{"formula": "C5H10N2Te2", "sg": "C2/c", "xc": "r2SCAN+D3(BJ)", "cell length a [Å]": 10.62, "unit cell dimension b [Å]": 9.785, "lattice parameter c [Å]": 7.834, "theoretical density [g/cc]": 2.882, "mean nearest-neighbor separation [Å]": 1.244, "angle between the a and c axes of the conventional cell [°]": 90.78}